Calculated properties

Crystal, Symmetry, Method, K/μ, Longitudinal sound velocity v_L [km s⁻¹], Shear wave velocity [km s⁻¹], Mean acoustic wave velocity [km s⁻¹], Θ_D [K], Amorphous limit of the lattice thermal conductivity [W m⁻¹ K⁻¹]
C₁₃H₂₃BN₂, P2₁, r2SCAN+rVV10, 1.90, 4.21, 2.34, 2.61, 398, 1.3